InO6SbSc2 (space group R3) by r²SCAN → bulk modulus 138 GPa
CrRh9V2 (space group P4/mmm) by GGA-PBEsol → transverse speed of sound in a polycrystal 3.958 km/s, elastic Debye temperature 553.0 K
BiInSnTe4, two-dimensional (2D) nanosheet, uniaxially strained by +2% along a shortest lattice vector by HSEsol → calculated smallest direct gap 1.408 eV, energy relative to the unstrained cell -3.062 meV/atom, uniaxial stress, positive in tension 0.300 N/m
C5MoSi2Ti2 (space group P3m1), P3m1 ordered phase, 12% dissimilar pairs by HSE → density of states within about 0.4 eV of the Fermi level 0.201 states/eV per atom
AuGa12PtSr2 (space group I4/mmm) by PET-OMAD-S (machine-learned potential) → lowest optical phonon at the zone centre (negative if imaginary) 49.35 cm⁻¹
AsKN2 (space group Fd-3m) by PET-OMAD-S (machine-learned potential) → lowest optical phonon at the zone centre (negative if imaginary) -315.9 cm⁻¹
CdMgPd2Sr (space group I-4m2) by PET-MAD-S 1.6 (machine-learned potential) (remark: without LO-TO splitting) → highest zone-center phonon frequency 229 cm⁻¹
Al4CuRu2 (space group R-3m) by GAM → formation energy -0.35 eV per atom
cubic perovskite HfO3Pb by r2SCAN+rVV10 → median energy of the optical transitions 6.520 eV
CaAg2PbSSe3 (space group P1), at 1 GPa by GGA-PBEsol → lattice constant a 5.867 Å, lattice constant b 6.178 Å, lattice constant c 6.181 Å, density 6.395 g/cm³, mean distance to the nearest neighbour 2.574 Å, shortest distance from Se to its first shell of neighbours 2.533 Å
AgCrLiO4 (space group I-4) by GGA-PBEsol → volume 14.3 Å³ per atom
CrS2 (space group P-3m1) by RPA@PBEsol (remark: doubtful: it includes the strain energy of another functional's geometry) → formation energy -0.70 eV per atom